Computed values

Formula	Space group	Case	Theory	Enthalpy difference with respect to the Cmcm structure [meV atom⁻¹]
RbHS	R3m, #160	3 GPa	RPA@r²SCAN	10.83